First-principles data

formula, symmetry, system, method, computed photodiode Eg [eV]
SrLa2Te4, I-42d, -, "HSE06, with r2SCAN's spin-orbit correction", 1.64
Cd2Sn3O8, C2/m, "wavelength: 332, thickness: 2000, diameter: 80, bias: 5, gap: HSE06, bands: semilocal", "HSE06, with r2SCAN's spin-orbit correction", 2.91
Ca2Ge3O8, C2/m, "wavelength: 193, thickness: 2000, diameter: 80, bias: 5, gap: G0W0, bands: semilocal", "G0W0 from r2SCAN, with r2SCAN's spin-orbit correction", 5.89
ordered MgSe0.8S0.2, Immm, -, "HSE06, with r2SCAN's spin-orbit correction", 2.64
lithium borocarbide, P63/mmc, -, "HSE06, without spin-orbit coupling", 1.60
hexaindium heptasulfide, P21/m, -, "HSE06, with r2SCAN's spin-orbit correction", 0.69
YZnPO, R-3m, -, "HSE06, with r2SCAN's spin-orbit correction", 2.04
PdTeCl2, P-1, -, "HSE06, with r2SCAN's spin-orbit correction", 1.73
KCuHfS3, Cmcm, -, "HSE06, with r2SCAN's spin-orbit correction", 1.62
SrYCuS3, Pnma, -, "HSE06, with r2SCAN's spin-orbit correction", 2.23
ordered Hg0.4Cd0.6Se0.2S0.8, I-4m2, -, "HSE06, with r2SCAN's spin-orbit correction", 1.01
Li2BeSiO4, Pc, -, "HSE06, without spin-orbit coupling", 8.04
ilmenite-type CuVO3, R-3, "wavelength: 1000, thickness: 2500, diameter: 30, bias: 5, gap: HSE06, bands: semilocal", "HSE06, without spin-orbit coupling", 1.58
ScGaO3, P63cm, -, "HSE06, with r2SCAN's spin-orbit correction", 4.99
Ba3MgSb2O9, P63/mmc, -, "HSE06, with r2SCAN's spin-orbit correction", 4.83
AgZn2InTe4, I-42m, -, "HSE06, with r2SCAN's spin-orbit correction", 1.23